DFT results

Q: What does DFT (LDA) give for a neutral As vacancy (site 1 of 3) in Al5PSbAs3 (space group P1) (30-atom cell, from the pure elements) (remark: doubtful: it includes the strain energy of another functional's geometry)?
A: The formation energy is 4.19 eV.

Task: estimate the SevenNet-0 (machine-learned potential) result for Ag3 Cd3 In2 (space group Fmmm, No. 69).
Answer: volume 20.8 Å³/atom